formula & case & theory & remark & ν̃_harm [cm-1] \\
\hline
amorphous SiO$_{2}$ with 4.1 OH/nm² & band of the rock of CH2 bonded to C and Si (mixed with the rock of CH3 bonded to C; rock of CH2 bonded to two C; one mode per cell) at the reacting site before the step O-H* + O-Si(nPr)Cl2* → (O)2Si(nPr)Cl* + HCl (earlier: Si(nPr)Cl3 binds at O-H and loses Cl as HCl), cell covering 1.5 square nanometres & DFT (PBEsol) & such values missed their lab check in r2SCAN+rVV10; one small patch, and a learned potential made the glass & 776 \\